DFT results

the Ir-Fe-Ga compound Ir2FeGa (No. 225) was studied in r2SCAN meta-GGA, where its E_f equals -0.35 eV per atom.

Hf3IrSi3 (C2/m) was studied in r2SCAN meta-GGA, where its net magnetic moment μ equals 0.00 Bohr magnetons per atom.

HfTe3O8 (Ia-3) was studied in r2SCAN meta-GGA, where its optical permittivity ε_opt equals 4.25, its lowest Γ-point optical vibrational wavenumber equals -60 cm⁻¹ and its highest zone-centre vibrational frequency including the LO shift equals 886 cm⁻¹.

Within r2SCAN meta-GGA, Nb4Fe5Si3 (niobium iron silicide) (No. 166) is found to have an E_f of -0.39 eV per atom.

Within r2SCAN meta-GGA, Cs2SrTaO4F (Cmcm) is found to have a volume of 21.2 A^3/atom.

Within r2SCAN meta-GGA, the Ni-Be-Hg-Zn compound Ni4BeHg2Zn2 (No. 139) is found to have a volume of 13.0 A^3/atom.

The (010) surface plane of BiF5 (bismuth pentafluoride) (No. 36) was studied in r²SCAN+rVV10 (remark: the crystal distorts in a learned potential), where its semilocal IP equals 10.55 eV and its semilocal electron affinity χ = E_vac − EC equals 8.85 eV.

β-nickel monoaluminide was studied in r2SCAN meta-GGA, where its square root of the Fermi-surface average of v_F² equals 7.83 10⁵ m/s, its ωp,a equals 7.34 eV, its plasma frequency for light polarized along b equals 7.34 eV and its ωp,c equals 7.34 eV.